Calculated properties

We ran r2SCAN meta-GGA on Cu3MoAsSe3 [Cmc21] and found that its ρ_calc is 5.70 g cm⁻³, its decomposition energy (negative if stable) is 11 meV per atom and its energy of cohesion is 3.80 eV per atom. We ran r2SCAN meta-GGA on the (112) surface of NiCu6Ge [P4/mmm] and found that its r2SCAN E_ads(H2, molecular) is -0.61 eV. When the (010) face of Mg3B4 [Immm, no. 71] is calculated with r2SCAN meta-GGA, the H adsorption energy (r2SCAN) is -0.82 eV, the r2SCAN Ead(CH3) is 0.60 eV and the atomic hydrogen adsorption energy minus CH3 adsorption energy from the r²SCAN meta-GGA is -1.42 eV. We ran r2SCAN meta-GGA on HfGe2O6 [P-31m, no. 162] and found that its volume is 10.3 Å³ per atom. When Ga2Zn2SrN4 [P4/m, no. 83] is calculated with HSE06 hybrid DFT, the theoretical band gap is 2.30 eV. We ran revTPSS on V5B6 [I4_1/amd, no. 141] and found that its total magnetic moment per atom is 0.00 μB per atom. When NaMgHf2AuB5 [P-3m1] is calculated with r2SCAN meta-GGA, the ΔEf is -0.70 eV per atom. When NaMn2V2P3O12 [C2/c, no. 15] is calculated with r²SCAN+U, the volume is 11.2 Å³ per atom. We ran r²SCAN+U on NiLa2BaO5 [Immm, no. 71] and found that its ρ_calc is 6.61 g cm⁻³ and its decomposition energy (negative if stable) is -4 meV per atom. When the (20-21) face of GaInTeO6 [P321, no. 150] is calculated with r2SCAN meta-GGA (remark: may be polar), the surface energy per unit area is 1.54 J/m^2. When Tl2YSb4O12Cl [Cm] is calculated with r²SCAN+rVV10, the volume is 14.2 Å³ per atom. We ran r²SCAN, with faces that a learned potential relaxed and DFT didn't on SnGa2ZnAs4 [I-42m, no. 121] and found that its nanoparticle formation energy ΔEf at a size of 5 nm, using slab models relaxed only with a machine-learned interatomic potential is -0.184 eV per atom. We ran HSE06 hybrid DFT on AlCuCs2Cl5F [P2_1/m, no. 11] and found that its volume is 38.9 Å³ per atom. When LuBa3LiSi2N6 [Cc, no. 9] is calculated with r2SCAN meta-GGA, the volume is 16.7 Å³ per atom. When Hf2ScMgN4 [Pmma, no. 51] is calculated with r2SCAN meta-GGA, the ρ_calc is 8.89 g cm⁻³, the decomposition energy (negative if stable) is 2 meV per atom, the energy of cohesion is 6.60 eV per atom and the DOS at the Fermi level is 0.14 per eV per atom. In the lab, Li2Si2O5 (amorphous) shows a shear modulus of 30 GPa and a Young's modulus of 81.1 GPa. When Li2Si2O5 [Pbcn, no. 60] is calculated with r2SCAN meta-GGA, the G-modulus is 51 GPa and the Young's modulus E is 125 GPa. When the (111) face of Zn2CuNi [P4/mmm, no. 123] is calculated with r2SCAN meta-GGA (remark: on (111), next to Cu and Ni), the r2SCAN energy of H2 fragments coadsorbed on neighboring sites is -0.76 eV. When PbW4Ta [P4/nmm, no. 129] is calculated with r2SCAN meta-GGA, the ρ_calc is 16.77 g cm⁻³, the energy of cohesion is 6.99 eV per atom and the DOS at the Fermi level is 0.585 per eV per atom. When Ir2Cs3Ge2 [I4/mmm, no. 139] is calculated with r²SCAN+rVV10, the maximum local moment m_max is 0.08 Bohr magnetons, the μ_0M_s is 0.00 T, the abs(P(EF)) is 15 % and the energetic preference for ferromagnetism over the lowest-lying alternative ordering is 37.2 meV per magnetic atom. When the (210) face of Al8YLa7O24 [Pm-3m, no. 221] is calculated with r2SCAN meta-GGA (remark: may be polar), the surface energy per unit area is 2.06 J/m^2. We ran r2SCAN meta-GGA on He_i in EuO [Fm-3m, no. 225] and found that its binding energy of a single interstitial He atom is -1.57 eV, its effective volume of one added helium atom is 6.6 Å^3 and its net cell magnetic moment change ΔM for one added He atom is 0.25 Bohr magnetons. We ran r2SCAN meta-GGA on Au2Ti2C [P-3m1, no. 164] (remark: with spin-orbit coupling) and found that its decomposition energy (negative if stable) is 55 meV per atom. We ran r2SCAN meta-GGA on NbGaBa2O6 [P-3m1, no. 164] and found that its bulk modulus B0 is 149 GPa. When Tl3ScIn2Se6 [C2/m] is calculated with r²SCAN+rVV10, the ΔEf is -0.91 eV per atom.